Simulation summary

Q: What does r2SCAN give for an In atom (bonded to 6 O at 2.06 to 2.36 Å) in amorphous InGaZnO4 of low density (5.53 g/cm³) (defect-free, quenched sample 8) (remark: such values missed their lab check, which had only other elements; a learned potential made the glass)?
A: The quadrupole coupling C_Q of ¹¹⁵In is 218 MHz and the field-gradient asymmetry η is 0.44.